First-principles data

an optimally tuned hybrid (PBE-based, with a spin-orbit correction) gives KNbF6 (P42/mcm) a theoretical E<sub>g</sub>^dir − E<sub>g</sub> (optimally tuned hybrid) of 0.01 eV.

an optimally tuned hybrid (PBE-based, with a spin-orbit correction) gives La<sub>2</sub>ZnO<sub>4</sub> (Cmce) a theoretical E<sub>g</sub>^dir − E<sub>g</sub> (optimally tuned hybrid) of 0.00 eV.

an optimally tuned hybrid (PBE-based, with a spin-orbit correction) predicts that ilmenite-type LiNbO3 (R-3) has a theoretical E<sub>g</sub>^dir − E<sub>g</sub> (optimally tuned hybrid) of 0.00 eV.

an optimally tuned hybrid (PBE-based, with a spin-orbit correction) gives Mg<sub>2</sub>AsN<sub>3</sub> (Cmc2<sub>1</sub>) a theoretical E<sub>g</sub>^dir − E<sub>g</sub> (optimally tuned hybrid) of 0.10 eV.